Computed values

PBE run on MnP-type nickel monosilicide, ε_biax = +2.4% in the (001) plane finished: electronic density of states near the Fermi level (within about 0.2 eV) = 0.236 states/eV per atom
PBE+D3(BJ) run on O1-nickel dioxide, ε_biax = +1% in the (0001) plane finished: mean atomic volume = 10.2 Å^3/atom